First-principles data

formula & symmetry & functional & remark & magnetic moment [Bohr magnetons per atom] & measured \\
\hline
La₂Na₂O₆Pt & C2 & DFT-r2SCAN & - & 0.00 & - \\
D019 GeMn₃ & - & DFT-r2SCAN & - & 0.66 & GeMn3 (D0_22, I4/mmm): saturation moment per atom 0.23 μB (298 K, composition Mn3.4Ge) \\
CGaV₂ MAX phase & - & DFT-PBEsol & - & 0.00 & - \\
AgErTe₂ & P4̄2₁m & HSE06+D3 & 4f moments left out & 0.00 & - \\